A Hf atom (bonded to 7 O at 1.91 to 2.56 Å; 5.1 Å from the defect's centre; 5.1 Å into the amorphous HfO2 from the electrode's outer plane) at a Ti vacancy (in the electrode's outer plane against the amorphous HfO2) in a stack of MIM capacitor with TiN(001) electrodes, amorphous HfO2 and amorphous SiO2 dielectrics and 1.7 added O per nm² was studied in r²SCAN (remark: one small model of the interface; the stack has a lower, rebuilt form), where its q_Bader(Hf) in the ground state equals 2.68 e.
Within r²SCAN, substitutional strontium on the hafnium site complexed with substitutional nitrogen on the oxygen site in Hf1 O4 Zr1 [Pc, No. 7] (polar orthorhombic phase, Hf and Zr in alternate (001) planes, charge -1, on the O site with 2 Hf at 2.12 to 2.24 Å and 2 Zr at 2.15 to 2.26 Å, atom: Hf with 6 O at 2.00 to 2.25 Å and 1 N at 2.12 Å, 2.1 Å from the defect) is found to have a Hf Bader charge q (ground state) of 2.58 e and a Hf Bader charge variation ΔQ with respect to the perfect lattice of -0.08 e.
A Hf atom (bonded to 3 N and 5 C, and to F of the surface) of intact adsorbed HfCp(NMe2)3 on Si(100)-(2×1):F with F–Si–Si–F dimers (surface coverage 0.85 nm⁻²) was studied in r²SCAN on r²SCAN+rVV10 geometries (remark: partly dissociated, with a bond stretched by over 18%; at best metastable, as a reacted form is lower), where its ground-state q_Bader(Hf) equals 2.32 e, its Bader charge on core-ionised Hf, counting the hole's positive charge equals 2.29 e and its core-hole-induced increase in the adsorbate's Bader electron count (overestimates CT) equals 0.15.
Within r²SCAN on r²SCAN+rVV10 geometries, a surface Hf atom (bonded to 6 O, and to O of the adsorbate; 1.8 Å below the adsorbate-free surface's top heavy atom) beside the adsorbed product of the step O-Ta(NtBu)(NEt2)2* + H2O → O-Ta(NtBu)(NEt2)(OH)* + HNEt2 (earlier: Ta(NtBu)(NEt2)3 binds at O-H and loses NEt2 as HNEt2) on OH-terminated m-HfO2(-111) (terminal OH: 2.3 nm⁻², bridging OH: 2.3 nm⁻²) (surface coverage 0.76 nm⁻²) (remark: the product may have lower forms) is found to have a ground-state q_Bader(Hf) of 2.66 e and a Bader charge on core-ionised Hf, counting the hole's positive charge of 2.82 e.